{"formula": "rearranged form of bare monoclinic HfO2(001), then modified (O replaced by S: 0.9 per nm²)", "case": "recoil ejection of HfS from the surface, kick along the outward normal to the group HfS as a whole with ligands that it shared with its neighbours, which has 5 Hf-O and 2 S-Hf bonds to the surface and whose Hf lies 0.88 Å below the highest atom, 1.06 nm² cell at 0 K", "xc": "DFT (r2SCAN)", "mean Hf–O anchoring bond length, pre-kick [angstrom]": 2.10, "mean S–Hf anchoring bond length, pre-kick [angstrom]": 2.65, "Hf-S bond length within the group before the kick [angstrom]": 2.84, "pre-recoil total Bader charge of the fragment [e]": 1.34, "initial Bader charge of the Hf recoil atom [e]": 2.56, "mean Bader charge ⟨q_Hf⟩ of its bonding partners before the recoil [e]": 2.50}